Zn-on-Hf substitutional defect near the amorphous HfO2/amorphous In3GaZn2O8 heterointerface (7-coordinated site (all O) in amorphous HfO2, 2.5 Å away from interface 2) was studied in HISS (remark: one site in one model; shallow levels aren't counted; includes a wider rearrangement of the stack), where its stable charge with the Fermi level at the VBM of amorphous In3GaZn2O8 equals 0.00 e and its stable charge with the Fermi level at the CBM of amorphous In3GaZn2O8 equals -2 e.
Al-on-In substitutional defect near the amorphous Al2O3/amorphous In3GaZn2O8 heterointerface (5-coordinated site (all O) in amorphous Al2O3, 0.1 Å away from interface 1) was studied in DFT-r2SCAN (remark: one site in one model; shallow levels aren't counted), where its stable charge with the Fermi level at the VBM of amorphous In3GaZn2O8 equals 2 e and its stable charge with the Fermi level at the CBM of amorphous In3GaZn2O8 equals 0.00 e.